Simulation summary

According to B2GP-PLYP-D3(BJ)//ωB97X-D3(BJ), the gas-phase dissociative ionization e⁻ + GeH(OMe)3 → GeH(OMe)2 + OCH3⁺ (rearranged) + 2 e⁻ (remark: not checked against measurements) has a minimum energy thermochemically required for the reaction at 0 K of 11.11 eV.
According to PBE0-D3(BJ)//ωB97X-D3(BJ), gas-phase negative ion formation via e⁻ + SO2Cl2 → SOCl2⁻ + O (remark: not checked against measurements) has a minimum energy thermochemically required for the reaction at 0 K of 1.49 eV.
At the PBE0-D3(BJ)//ωB97X-D3(BJ) level, the gas-phase dissociative electron attachment e⁻ + MgCl(OMe) → Mg(OMe)⁻ + Cl (remark: not checked against measurements) shows a minimum energy thermochemically required for the reaction at 0 K of 3.48 eV.
At the r2SCAN-D4//ωB97X-D3(BJ) level, the electron-induced heterolysis Nb(SH)5 → Nb(SH)4⁺ + SH⁻ in the gas phase (remark: not checked against measurements) shows a minimum energy thermochemically required for the reaction at 0 K of 7.05 eV.
According to CCSD(T)//ωB97X-D3(BJ), the gas-phase ion-pair dissociation e⁻ + CHF2Cl → CHFCl⁺ + F⁻ + e⁻ (remark: not checked against measurements) has a minimum energy thermochemically required for the reaction at 0 K of 10.11 eV.
At the ωB97M-V//ωB97X-D3(BJ) level, electron-impact ion-pair formation from gas-phase GeH2(OH2) producing GeH2⁻ and H2O⁺ (remark: not checked against measurements) shows a minimum energy thermochemically required for the reaction at 0 K of 11.95 eV.
At the r2SCAN-D4//ωB97X-D3(BJ) level, the gas-phase dissociative electron attachment e⁻ + Si(NMe2)(OH) → Si(OH) + NMe2⁻ (remark: not checked against measurements) shows a minimum energy thermochemically required for the reaction at 0 K of 3.38 eV.
At the PBE0-D3(BJ)//ωB97X-D3(BJ) level, the gas-phase dissociative electron attachment e⁻ + TaCl3(OEt) → TaCl2(OEt)⁻ + Cl (remark: not checked against measurements) shows a minimum energy thermochemically required for the reaction at 0 K of 3.64 eV.
At the CCSD(T)//ωB97X-D3(BJ) level, dissociative ionization of gaseous ZnH(NH2) into Zn(NH2) + H⁺ + 2 e⁻ by electron impact (remark: not checked against measurements) shows a minimum energy thermochemically required for the reaction at 0 K of 17.12 eV.
At the ωB97M-V//ωB97X-D3(BJ) level, the gas-phase ion-pair formation e⁻ + Me2S → CH3SCH2⁺ + H⁻ + e⁻ (parent molecule: dimethyl sulfide) (remark: not checked against measurements) shows a minimum energy thermochemically required for the reaction at 0 K of 10.14 eV.
At the ωB97M-V//ωB97X-D3(BJ) level, the gas-phase dissociative electron attachment e⁻ + WO2I2 → WO2I⁻ + I (remark: not checked against measurements; includes a large, rough spin-orbit shift; spin-contaminated) shows a minimum energy thermochemically required for the reaction at 0 K of 0.40 eV.
At the ωB97M-V//ωB97X-D3(BJ) level, the gas-phase dissociative ionization e⁻ + RuOI → RuO + I⁺ + 2 e⁻ (remark: not checked against measurements; includes a large, rough spin-orbit shift; a ground state's spin is unsure) shows a minimum energy thermochemically required for the reaction at 0 K of 12.78 eV.
According to r2SCAN-D4//ωB97X-D3(BJ), the gas-phase ion-pair formation e⁻ + LaH2(OH) → LaH(OH)⁺ + H⁻ + e⁻ (remark: not checked against measurements) has a minimum energy thermochemically required for the reaction at 0 K of 7.36 eV.
At the CCSD(T)//ωB97X-D3(BJ) level, the gas-phase dissociative ionization e⁻ + SiH2MeCl → SiHMeCl⁺ + H + 2 e⁻ (remark: not checked against measurements) shows a minimum energy thermochemically required for the reaction at 0 K of 11.19 eV.
According to ωB97M-V//ωB97X-D3(BJ), the gas-phase dissociative ionization e⁻ + SiMe(NH2)2 → SiMe(NH2) + NH2⁺ + 2 e⁻ (remark: not checked against measurements) has a minimum energy thermochemically required for the reaction at 0 K of 13.79 eV.
According to PBE0-D3(BJ)//ωB97X-D3(BJ), the gas-phase dissociative electron attachment e⁻ + Si(CH2Ph)F3 → SiF3 + CH2Ph⁻ (remark: not checked against measurements) has a minimum energy thermochemically required for the reaction at 0 K of 2.77 eV.
At the PBE0-D3(BJ)//ωB97X-D3(BJ) level, the gas-phase dissociative electron attachment e⁻ + Ta(NtBu)F → TaF⁻ + NtBu (remark: not checked against measurements) shows a minimum energy thermochemically required for the reaction at 0 K of 5.23 eV.
At the B2GP-PLYP-D3(BJ)//ωB97X-D3(BJ) level, dissociative ionization of gaseous OsOCl into OsCl + O⁺ + 2 e⁻ by electron impact (remark: not checked against measurements) shows a minimum energy thermochemically required for the reaction at 0 K of 19.91 eV.
According to PBE0-D3(BJ)//ωB97X-D3(BJ), dissociative ionization of gaseous NbO(OH) into Nb(OH) + O⁺ + 2 e⁻ by electron impact (remark: not checked against measurements) has a minimum energy thermochemically required for the reaction at 0 K of 21.07 eV.
At the B2GP-PLYP-D3(BJ)//ωB97X-D3(BJ) level, the gas-phase ion-pair formation e⁻ + Ni(acac) → Ni⁺ + acac⁻ + e⁻ (acac: acetylacetonato) (remark: not checked against measurements) shows a minimum energy thermochemically required for the reaction at 0 K of 9.01 eV.
At the B2GP-PLYP-D3(BJ)//ωB97X-D3(BJ) level, the gas-phase dissociative ionization e⁻ + InMe2(NHMe) → InMe(NHMe) + CH3⁺ + 2 e⁻ (remark: not checked against measurements) shows a minimum energy thermochemically required for the reaction at 0 K of 12.42 eV.
According to PBE0-D3(BJ)//ωB97X-D3(BJ), the gas-phase dissociative ionization e⁻ + ZnClBr → ZnBr⁺ + Cl + 2 e⁻ (remark: not checked against measurements) has a minimum energy thermochemically required for the reaction at 0 K of 13.01 eV.
According to r2SCAN-D4//ωB97X-D3(BJ), the gas-phase dissociative ionization e⁻ + Ru(MeCp)H → Ru(MeCp) + H⁺ + 2 e⁻ (remark: not checked against measurements) has a minimum energy thermochemically required for the reaction at 0 K of 16.89 eV.
At the ωB97M-V//ωB97X-D3(BJ) level, gas-phase negative ion formation via e⁻ + HfCl3(NH2) → HfCl2(NH2)⁻ + Cl (remark: not checked against measurements) shows a minimum energy thermochemically required for the reaction at 0 K of 4.35 eV.